Calculated properties

| crystal | case | method | remark | co-adsorption energy of both molecules before reaction (negative if bound) [eV] | reaction energy (from the separated reactants to the separated products) [eV] | reaction energy (from the separated reactants to the adsorbed products, before desorption) [eV] | desorption energy of both gaseous products [eV] |
|---|---|---|---|---|---|---|---|
| alpha-cristobalite SiO₂ (101) surface, single silanol coverage 4.9 /nm² | reaction O-SiH2(NHtBu)* + H2O + H2O → O-SiH2(OH)* + tBuNH2 + H2O (co-reactant's ligand exchange; following O-H* + SiH2(NHtBu)2 → O-SiH2(NHtBu)* + tBuNH2; the grafted Si is bonded to one O of the surface), 1.63 nm² supercell | ωB97M-V//r²SCAN+rVV10 with a CCSD(T) cluster correction | not checked against measurements | -1.12 | -0.10 | -1.22 | 1.13 |